Within ωB97M-V//ωB97X-D3(BJ), gaseous NbCl5(SMe2) (name: pentachloro(dimethyl sulfide)niobium) is found to have a Nb 4d character of the excess-electron orbital in the relaxed anion of 68 %, a Cl 3p character of the excess-electron orbital in the relaxed anion of 26 %, a share of the attached electron's orbital in the relaxed anion not accounted for by the isolated atoms' occupied shells of 5 % and an excess-electron orbital RMS radius (optimised anion) of 1.7 Å.